DFT results

Compound  Case  Theory  Remark  Atomic s spin population ρs in the PAW sphere [electrons]  p-orbital spin population in the atom's PAW sphere [electrons]  d-projected spin population within the atomic PAW sphere [electrons]
amorphous InGaZnO4  In atom (neighbours O at 2.05, 2.07, 2.13, 2.15 and 2.20 Å; nearest metal Zn at 3.03 Å; 4.75 Å from the defect) at an O vacancy (charge +1; the missing O was bonded to 2 In and 2 Zn; nearest metals In at 2.1 Å, Zn at 2.4 Å, In at 2.4 Å, Zn at 2.8 Å and Zn at 3.8 Å)  r²SCAN  a learned potential made the glass; it may ionize in a larger cell; this form is never the stable one in HSE06  0.006  0.001  0.000